Calculations on an O atom (neighbours Ga at 1.82 Å (which has 4 O), Ga at 1.88 Å (5 O), Zn at 1.97 Å (5 O); 2.64 Å from the defect) at an O vacancy holding one H (charge -1; as H on metal; the missing O was bonded to 2 Ga and 1 Zn; nearest metals Ga at 1.7 Å, Zn at 2.0 Å, Ga at 2.5 Å, Zn at 3.0 Å and Ga at 3.1 Å) in amorphous Ga-Zn oxide (Ga:Zn = 2:1) with HSE06 ΔSCF on r2SCAN geometries (remark: not checked against measurements; a learned potential made the glass; metals trap two of the electrons; without the cell's charged background, about 0.2 eV higher per unit of positive charge) yield a XPS chemical shift ΔEb of the O 1s level relative to its mean in the defect-free film of -0.49 eV.
Calculations on an additional tungsten atom in the amorphous In₂O₃ matrix (εF = Eg/2, referenced to the VBM) with r²SCAN (remark: not checked against measurements; a learned potential made the glass; the cell was lower at charge +4 and +5, which isn't counted) yield a thermodynamically stable charge state of 6 e.
Calculations on cobalt at the coherent interface between Rh(111) and Ru(0001) (one impurity atom per 0.75 nm², near-coincidence match of 1:1 surface cells, in-plane rotation 0°, misfit accommodated by straining the ruthenium -0.6% and -0.6%) with GGA-PBEsol (remark: the same calculation in r2SCAN missed its lab check; an idealized interface, with no sites tried inside the Ru; the conductor would break within itself first) yield a change in Griffith work of interfacial separation per solute atom (Rice-Wang, negative if embrittling), solute on the ruthenium fracture surface of 0.87 eV.
Calculations on the (Ge_Y–Hf_Y) defect complex in cubic Y₂O₃ (space group #206) (q = 0, Y sites with Y–O = 2.28 Å (×6) and Y–O = 2.25–2.33 Å (×6), respectively) with r²SCAN yield a Bader charge of one Y atom 3.4 Å from the defect center of 2.20 e, a Bader charge of one O atom 3.4 Å from the defect center of -1.45 e, a Bader charge of one O atom 3.6 Å from the defect center of -1.42 e, a Bader charge of one O atom 3.7 Å from the defect center of -1.43 e, a Bader charge of one O atom 3.9 Å from the defect center of -1.44 e and a Bader charge of one Y atom 4.4 Å from the defect center of 2.20 e.